Calculated properties

compound; symmetry; case; theory; remark; result; experiment
tetragonal Rb₂FeBr₅; I4mm, tetragonal; -; r2SCAN meta-GGA; not the ground state; "ρ 3.552 g/cm3; avg. NN distance r_NN 2.748 Å; lattice parameter along the a axis 7.814 Å; c-axis lattice parameter 9.589 Å; mean bond length between the Fe site and its 5 nearest neighbours 2.474 Å"; -
Na2PdI6; R-3; -; r2SCAN+D3(BJ); -; bulk modulus 16 GPa; -
triclinic C₇H₃ClN₂O₂; P1̄, triclinic; +1.5% (001) biaxial strain; HSE06+D3; -; "d_max from H to its first coordination shell 1.083 Å; strain along the (001) plane normal -1.187 %"; -
chalcopyrite CdSnP₂; -; -1% (100) biaxial strain; HSE06 hybrid DFT; -; theoretical electronic band gap 1.23 eV; unstrained CdSnP2 (I-42d): band gap 1.16 eV (300 K, reflectance spectra)
Sc2YAlN4; P4mm; on the lattice of Sc2InAlN4; DFT (PBEsol); -; theoretical electronic band gap 0.00 eV; -
orthorhombic V₂NiRu₇Si₆; Fmm2, orthorhombic; -0.75% (001) biaxial strain; r2SCAN meta-GGA; -; cell volume per atom 12.4 Å³/atom; -
trigonal RbCrVCl₆; P3̄1m, trigonal; -; DFT (PBEsol); -; formation energy per atom -1.37 eV/atom; -
CsInMo2O8; P-3m1; -; DFT-LDA; doubtful: it includes the strain energy of another functional's geometry; formation energy per atom -2.20 eV/atom; -
monoclinic WRe₃P₆Sb₂; Cm, monoclinic; -; r2SCAN meta-GGA; -; electronic DOS in a window of about ±0.4 eV centered on the Fermi energy 0.299 states/eV per atom; -
In2Al4As5Sb; P3m1; +1% biaxial strain in the (0001) plane, other dimensions held; HSE06 hybrid DFT; -; theoretical electronic band gap 1.07 eV; -
trigonal Zr₂TiS₂Se₄; P3m1, trigonal; -2% (0001) biaxial strain; vdW-DF3-opt1; -; theoretical electronic band gap 0.00 eV; -
C10Br8; P21/c; -; HSE06+D3; -; theoretical electronic band gap 2.85 eV; -